DFT results

crystal, symmetry, case, expt., theory, remark, result
c-zirconia, -, -, -, the relaxation of a second structure type (r2SCAN), -, computed change of the functional's gap to the rutile form 0.24 eV; change of volume to the rutile form 17.1 %
FePdPt₆, Fm3̄m, -, -, DFT (r2SCAN), -, formation energy -0.16 eV/atom
Co₂Sb₂Se₅, Pmn2₁, -, -, r2SCAN+rVV10, -, net magnetic moment 0.00 μB/atom
Cr₅B, Pmmm, -, -, DFT (r2SCAN), -, net magnetic moment 0.09 μB/atom
Ta₆AuC₅, P6₃/mmc, -, -, DFT (r2SCAN), -, shear modulus 140 GPa; Young's modulus 361 GPa
Lu2VO5, C2/c, -, -, r2SCAN+U, -, density 7.50 g/cm³; energy above competing phases 79 meV/atom
Zr₃Ta₂N₄, P6₃/mmc, -, -, DFT-PBEsol, -, formation energy -1.59 eV/atom
GeBPO₅, P2₁/c, -, -, r2SCAN+rVV10, -, formation energy -2.18 eV/atom
SrFe₄V₂O₁₂, R3m, -, -, r2SCANh, -, computed band gap 2.77 eV
Cu₅AlSi, C2/m, -, -, DFT (r2SCAN), -, formation energy -0.10 eV/atom
Li3TiN2, Ia-3, (100) surface, -, DFT (r2SCAN), perhaps lowered by a distortion, surface energy 0.66 J/m2
LaMg₂H₇, P4₁2₁2, -, density 3.349 g/cm³, DFT (r2SCAN), -, density 3.38 g/cm³; energy above competing phases 0 meV/atom; cohesive energy 2.80 eV/atom
Sc₄MgSi₂, Pbcm, -, -, DFT (r2SCAN), -, volume 20.8 Å³/atom
V₉InSn₂, P4₂/mmc, -, -, DFT (r2SCAN), -, volume 15.9 Å³/atom
LaBiO₄, C2/c, -, -, DFT (r2SCAN), -, density 7.67 g/cm³; energy above competing phases 18 meV/atom; cohesive energy 5.09 eV/atom
FeRhAl₂, P4/mmm, -, -, DFT (r2SCAN), -, formation energy -0.67 eV/atom
CdGa₂O₂, Pbca, -, -, DFT (r2SCAN), -, net magnetic moment 0.00 μB/atom
Mn3CAs, P-4m2, -, -, DFT (r2SCAN), -, bulk modulus 93 GPa
Sc7N, R-3m, -, -, DFT (r2SCAN), -, largest atomic moment 0.63 μB; magnetisation 0.03 T; size of the spin polarisation at Fermi level 20 %; lead of parallel spins over the best other order -6 meV per magnetic atom
SrCaSi2F12, R-3, -, -, G0W0 with the Bethe-Salpeter equation (from r2SCAN), -, computed optical gap by G0W0 and the Bethe-Salpeter equation 11.20 eV; computed binding energy of the exciton that the optical gap counts 1.65 eV
MnFe₃PtB₄, P4₂mc, -, -, DFT (r2SCAN), -, formation energy -0.29 eV/atom
Mn₅OsIrGa, Pmm2, -, -, DFT (r2SCAN), -, volume 13.9 Å³/atom
(041)-oriented LaMn₂SiC surface, Cmcm, -, -, DFT (r2SCAN), -, work function 3.23 eV
MgTiO₂, C2, -, -, r2SCAN+U, -, volume 10.1 Å³/atom
(102)-oriented AgBiS surface, Pnma, -, -, r2SCAN+rVV10, -, surface energy 0.47 J/m2
TiNbCrMnNi, P2₁/m, -, -, DFT (r2SCAN), -, net magnetic moment 0.05 μB/atom
(112̄3)-oriented La₃MoO₆ surface, R3̄, -, -, r2SCAN+U, may be polar, surface energy 1.05 J/m2
NiSO₃·5H₂O, P1, -, -, r2SCAN+rVV10, -, formation energy -1.11 eV/atom
V₅W₂B₄C₅, P6̄m2, no spin, -, DFT (r2SCAN), -, computed band gap 0.00 eV
Mn₆TeO₁₂, R3̄, -, -, DFT (r2SCAN), -, density 5.50 g/cm³; energy above competing phases 72 meV/atom; cohesive energy 4.76 eV/atom
(011̄8)-oriented Zn₂Ga₂Al₂As₄SeS surface, P3m1, -, -, DFT (r2SCAN), -, surface energy 0.68 J/m2
AgCu2SbO4, P-1, -, -, r2SCAN+rVV10, -, density 6.33 g/cm³; energy above competing phases 132 meV/atom; cohesive energy 4.07 eV/atom; states at Fermi level 0.12 per eV per atom